With r²SCAN, we obtain for Al2Mg2Mn [I4/mmm] a net moment of 0.67 μB per atom.

With r2SCAN+rVV10, we obtain for GaHg5OP2 [P21/c] a net moment of 0.00 μB per atom.

With r²SCAN, we obtain for Hf4O8V [Pmmn] a net moment of 0.00 μB per atom.

Calculations on CaLa2IrO6 [P21/c] with r²SCAN (remark: the magnetic order is undecided) yield a net moment of 0.10 μB per atom.

Calculations on Zr4TaWTc4C5 [Pmmn] with r²SCAN yield a net moment of 0.00 μB per atom.

With r2SCAN+rVV10, we obtain for GeO7RuTe [C2] a net moment of 0.00 μB per atom.

Calculations on CoFe3Rh2 [P-3m1] with r2SCAN+rVV10 yield a net moment of 2.26 μB per atom.

Calculations on BeMn3 [Pm-3n] with r²SCAN yield a net moment of 0.00 μB per atom.

Calculations on B2 MnV with r²SCAN yield a net moment of 0.11 μB per atom.

With r2SCAN+rVV10, we obtain for N4TaTbTi [Pnma] (remark: 4f moments left out) a net moment of 0.00 μB per atom.

Calculations on Al2O5Sn [Cmcm] with r2SCAN+rVV10 yield a net moment of 0.00 μB per atom.

With GGA-PBEsol, we obtain for Ca6La4Fe4Nb4As3PN12S2 [Amm2] a net moment of 0.00 μB per atom.